At the DFT (r2SCAN) level, C on As's site next to O on As's site in zinc-blende AlAs (F-43m) (charge 0, Cs symmetry, local vibrational mode: the 7th highest of 12 found about its light atoms, in a phonon gap) (remark: further local modes may be missing) shows a proportion of the vibrational mode's kinetic energy localised on the oxygen of the defect of 0.44, a modal KE fraction (Al neighbour, 1.93 Å from defect O) of 0.05, a fraction of the mode's kinetic energy on an Al atom 1.94 Å from the defect's O (larger fraction of 2 such atoms) of 0.05, a proportion of the vibrational mode's kinetic energy carried by an Al neighbour 1.94 Å away from the O of the defect (lesser share of 2 such neighbours) of 0.05, a modal KE fraction (Al neighbour, 1.95 Å from defect C) of 0.04 and a fraction of the mode's kinetic energy on an Al atom 2.04 Å from the defect's C (larger fraction of 2 such atoms) of 0.02.
At the rev-vdW-DF2//r2SCAN+rVV10 level, the removal of one surface atom as NH3(g) on initially bare β-Si3N4(10-10), after adsorbing 4.5 HBr per nm² (1.32 nm² cell) (remark: not checked against measurements; a rebuilt layer, which a real surface needn't reach; an upper bound) shows a removal energy at the easiest site found, with any ligands taken from the surface of 6.47 eV.
According to hybrid DFT (HSE06), a Si atom (bonded to 1 O at 1.87 Å and 3 Si at 2.34 to 2.38 Å; 2.5 Å from the defect's centre; 0.8 Å into the Si0.75Ge0.25 from the interface) at interstitial H (charge +1; 1.2 Å into the amorphous SiO2 from the interface) in a stack of SiO2/Si0.75Ge0.25(110) system with the in-plane lattice parameter fixed to that of Si (remark: one small model of the interface) has an IAO partial charge on Si in the ground state of 0.35 e.
According to rev-vdW-DF2, the transition state for diffusion of N into the Mo/Si-terminated tetragonal MoSi2(110) surface (N adlayer at 9.3 atoms nm⁻², 5 per cell, its weakest-bound atom between the most stable site no deeper than 2.15 Å and the most stable site 2.15–4.3 Å deep, other adatoms left on the surface) (remark: the layer reconstructs the surface, and other reconstructions may be lower) has a largest atomic displacement in the host lattice caused by all the cell's nitrogen atoms together of 1.35 angstrom and a host-lattice strain energy per cell due to all N atoms of 4.22 eV.